Calculated properties

1. Co2Mo (space group P63/mmc, no. 194): r²SCAN DOS near EF (about ±0.4 eV) 1.449 states/eV per atom, isotropic shear modulus μ (Hill approximation) 138.8 GPa, aggregate Young's modulus Y (VRH) 359.7 GPa, C11 512.7 GPa, C12 196.7 GPa, C13 175.3 GPa
2. AsTe2 (space group P21, no. 4): rVV10 DOS near EF (about ±0.4 eV) 0.375 states/eV per atom
3. Zn2CuAu (space group Pmmn, no. 59), cobalt substituting for copper (Co(Cu)), substitution level 1/8: vdW-DF-C09 DOS near EF (about ±0.4 eV) 0.312 states/eV per atom, electron spin polarization in an energy window around EF -9.96 %, net μ_spin per cell 0.989 μ_B, maximum atom-resolved spin moment 0.958 μ_B
4. CsCl-type AlCo: r2SCAN+rVV10 DOS near EF (about ±0.4 eV) 0.438 states/eV per atom